{"formula": "orthorhombic ZrRb2SeS2", "sg": "Cmcm, #63", "xc": "r2SCAN+rVV10", "elastic constant (C44) [GPa]": 17.1, "elastic constant (C55) [GPa]": 6.9, "elastic constant (C66) [GPa]": 7.1}
{"formula": "orthorhombic iron(II) selenate", "sg": "Pmn2_1, #31", "xc": "r2SCAN+U", "elastic constant (C11) [GPa]": 148, "elastic constant (C12) [GPa]": 49.2, "elastic constant (C13) [GPa]": 49.1, "elastic constant (C22) [GPa]": 120, "elastic constant (C23) [GPa]": 52.1, "elastic constant (C33) [GPa]": 127}
{"formula": "Zr2Ni6Cu", "sg": "C2/m", "xc": "DFT (r2SCAN)", "elastic constant (C11) [GPa]": 317, "elastic constant (C12) [GPa]": 140, "elastic constant (C13) [GPa]": 116, "elastic constant (C22) [GPa]": 308, "elastic constant (C23) [GPa]": 123, "elastic constant (C33) [GPa]": 329}
{"formula": "Fe4Ir2GaSi", "sg": "P-4m2", "xc": "DFT (r2SCAN)", "elastic constant (C11) [GPa]": 338, "elastic constant (C12) [GPa]": 88.9, "elastic constant (C13) [GPa]": 200, "elastic constant (C33) [GPa]": 231, "elastic constant (C44) [GPa]": 128, "elastic constant (C66) [GPa]": 19.3}
{"formula": "orthorhombic PdRuNb", "sg": "Cmcm, #63", "xc": "DFT (r2SCAN)", "elastic constant (C11) [GPa]": 294, "elastic constant (C12) [GPa]": 206, "elastic constant (C13) [GPa]": 204, "elastic constant (C22) [GPa]": 331, "elastic constant (C23) [GPa]": 149, "elastic constant (C33) [GPa]": 331}
{"formula": "UNTe", "sg": "P4/nmm", "xc": "DFT (r2SCAN)", "elastic constant (C11) [GPa]": 186, "elastic constant (C12) [GPa]": 41.6, "elastic constant (C13) [GPa]": 17.9, "elastic constant (C33) [GPa]": 20.2, "elastic constant (C44) [GPa]": 18.0, "elastic constant (C66) [GPa]": 37.8}
{"formula": "monoclinic Y4Sb2AsS", "sg": "P2/m, #10", "xc": "r2SCAN+rVV10", "elastic constant (C46) [GPa]": 19.1}
{"formula": "C10H10Br4MnN2", "sg": "C2/c", "xc": "r2SCAN+rVV10", "elastic constant (C46) [GPa]": -0.3}
{"formula": "orthorhombic GaAg5Sc6", "sg": "Cmmm, #65", "xc": "DFT (r2SCAN)", "elastic constant (C11) [GPa]": 147, "elastic constant (C12) [GPa]": 43.8, "elastic constant (C13) [GPa]": 75.3, "elastic constant (C22) [GPa]": 147, "elastic constant (C23) [GPa]": 74.2, "elastic constant (C33) [GPa]": 117}
{"formula": "LaYNi", "sg": "P21/m", "xc": "DFT (r2SCAN)", "elastic constant (C44) [GPa]": 19.9, "elastic constant (C55) [GPa]": 16.0, "elastic constant (C66) [GPa]": 35.4, "elastic constant (C15) [GPa]": -1.1, "elastic constant (C25) [GPa]": -6.4, "elastic constant (C35) [GPa]": 10.3}
{"formula": "monoclinic KBN2H6", "sg": "P2_1, #4", "xc": "r2SCAN+rVV10", "elastic constant (C44) [GPa]": 13.9, "elastic constant (C55) [GPa]": 10.7, "elastic constant (C66) [GPa]": 13.2, "elastic constant (C15) [GPa]": -0.3, "elastic constant (C25) [GPa]": 2.9, "elastic constant (C35) [GPa]": 2.5}
{"formula": "tetragonal GaNi4Ca2P3", "sg": "P-4m2, #115", "xc": "DFT (r2SCAN)", "elastic constant (C11) [GPa]": 200, "elastic constant (C12) [GPa]": 63.4, "elastic constant (C13) [GPa]": 103, "elastic constant (C33) [GPa]": 190, "elastic constant (C44) [GPa]": 73.6, "elastic constant (C66) [GPa]": 50.3}
{"formula": "monoclinic ScBiS2", "sg": "P2/c, #13", "xc": "r2SCAN+rVV10", "elastic constant (C46) [GPa]": -4.9}
{"formula": "triclinic C6H14CuN4O12", "sg": "P-1, #2", "xc": "r2SCAN+rVV10", "elastic constant (C44) [GPa]": 12.8, "elastic constant (C55) [GPa]": 17.9, "elastic constant (C66) [GPa]": 18.6, "elastic constant (C14) [GPa]": 0.6, "elastic constant (C15) [GPa]": -7.1, "elastic constant (C16) [GPa]": -23.5}
{"formula": "monoclinic TiPtF6", "sg": "C2/m, #12", "xc": "r2SCAN+rVV10", "elastic constant (C44) [GPa]": 32.7, "elastic constant (C55) [GPa]": 16.9, "elastic constant (C66) [GPa]": 17.8, "elastic constant (C15) [GPa]": -4.0, "elastic constant (C25) [GPa]": -14.4, "elastic constant (C35) [GPa]": -6.9}
{"formula": "triclinic C11H12AgBrN2", "sg": "P-1, #2", "xc": "r2SCAN+rVV10", "elastic constant (C24) [GPa]": 4.3, "elastic constant (C25) [GPa]": -1.1, "elastic constant (C26) [GPa]": -0.3, "elastic constant (C34) [GPa]": 4.6, "elastic constant (C35) [GPa]": 1.7, "elastic constant (C36) [GPa]": 0.4}